Calculated properties

When the C_Si–Bi_Si complex in c-Si (total magnetization (μB): 0 for q = +1, 1 for q = 0) is calculated with r2SCAN, the mass-weighted displacement ΔQ between charge states +1 and 0 is 1.67 amu^½ Å and the largest shift in atomic position between the relaxed +1 and 0 charge states is 0.26 Å.